Calculated properties

According to DFT (r2SCAN), trigonal Ga$_2$AgAu$_2$Sc (11$\bar{2}$0) (space group P$\bar{3}$m1) (8.9 Å film) has a DOS within ~0.2 eV of E$_F$ of 0.487 states/eV per atom.

According to DFT-LDA, the (11-20) surface of Sc4GaC2Sb (space group P-6m2) (5.0 Å film) has a DOS within ~0.2 eV of E$_F$ of 0.411 states/eV per atom.